PBEsol run on Si(001)-(2×1) with its outermost layer of Ge, otherwise bare, band of the bend of SiH bonded to two Ge and Si (one mode per cell) at the reacting site after the step SiH2* → SiH* + H* (bridging neighbouring atoms of two dimers in one row (Ge and Ge)), 2.4 nm² cell (remark: not checked against measurements; the product may have lower forms) finished: out-of-plane IR intensity per cell = 0.0 km/mol
PBEsol run on clean Mo(110), band of the C-H stretch of CH3 bonded to three Mo (the higher in wavenumber of 2 such; one mode per cell) at the reacting site after the step Pt(MeCp)Me3 → Pt(MeCp)Me2* + Me*, 1.1 nm² cell (remark: not checked against measurements; other bonds also changed, which the equation doesn't show; the product may have lower forms) finished: out-of-plane IR intensity per cell = 0.1 km/mol
PBEsol run on α-cristobalite SiO2(101) with 4.9 single silanols per nm², band of the O-H stretch of weakly hydrogen-bonded OH bonded to Hf and Si (one mode per cell) at the reacting site after the step O-HfI3* + H2S → O-HfI2(SH)* + HI (earlier: HfI4 binds at O-H and loses I as HI), 1.6 nm² cell (remark: not checked against measurements; the product may have lower forms; rough, from few k-points) finished: infrared intensity per cell, sum of the two in-plane polarizations = 560 km/mol
PBEsol run on Ge(001)-2×1 with all other surface sites capped by H, band of the symmetric Ge-B stretch of BH2 bonded to two Ge (one mode per cell) at the reacting site after the step B2H6(g) → BH3* + BH3(g) (at the two atoms of one dimer (bare Ge and bare Ge)), 2.6 nm² cell (remark: not checked against measurements; the product may have lower forms) finished: out-of-plane IR intensity per cell = 1.4 km/mol
r2SCAN+rVV10 run on a-InGaZnO4 (6.9 OH/nm²), band of the bend of OH bonded to Si (one mode per cell) at the reacting site after the step O-Si(SiCl3)Cl2* + H2O → O-Si(SiCl3)Cl(OH)* + HCl (earlier: Si2Cl6 binds at O-H and loses Cl as HCl; SiCl3 = trichlorosilyl), 1.2 nm² cell (remark: not checked against measurements; one small patch, and a learned potential made the glass; the product may have lower forms) finished: out-of-plane IR intensity per cell = 41 km/mol
r2SCAN+rVV10 run on Si0.5Ge0.5(100), with OH on each dimer's Si and H on its Ge, on alternate sides of the row, band of the Ge-H stretch of GeH bonded to three Si (one mode per cell) at the reacting site before the step O-H* + MoO2Cl2 → O-MoO2Cl* + HCl, 1.2 nm² cell (remark: not checked against measurements; one random arrangement of the alloy) finished: out-of-plane IR intensity per cell = 42 km/mol
HSE06-D3(BJ) run on β-Si3N4(10-10) covered with NH2 (4.5 nm⁻²) and NH (4.5 nm⁻²), band of the Si-N stretch of NH2 bonded to Si (3 modes per cell), 1.3 nm² cell (remark: not checked against measurements) finished: out-of-plane IR intensity per cell = 230 km/mol
rev-vdW-DF2 run on a-HfO2 (6.7 OH/nm²), band of the bend of OH bonded to two Hf (the 3rd highest in wavenumber of 6 such; one mode per cell) at the reacting site before the step O-H* + O-HfCl3* → (O)2HfCl2* + HCl (earlier: HfCl4 binds at O-H and loses Cl as HCl), 1.2 nm² cell (remark: not checked against measurements; one small patch, and a learned potential made the glass) finished: out-of-plane IR intensity per cell = 51 km/mol
rev-vdW-DF2 run on hydroxylated α-Al2O3(0001) slab bearing 15.3 bridging OH per square nanometer of surface, band of the O-H stretch of hydrogen-bonded OH bonded to two Al (the lower in wavenumber of 2 such; one mode per cell) at the reacting site after the step O-SiMe3* + AlMe3 → O-AlMe2* + SiMe4 (earlier: SiMe3(NMe2) binds at O-H and loses NMe2 as HNMe2), 1.4 nm² cell (remark: not checked against measurements; the product may have lower forms) finished: out-of-plane IR intensity per cell = 230 km/mol
r2SCAN+rVV10 run on hydroxylated hexagonal La2O3(0001), with 10.0 OH per nm², band of the O-H stretch of weakly hydrogen-bonded OH bonded to three La (the lower in wavenumber of 2 such; one mode per cell), 1.2 nm² cell (remark: not checked against measurements; one of several forms of this termination) finished: out-of-plane IR intensity per cell = 6.2 km/mol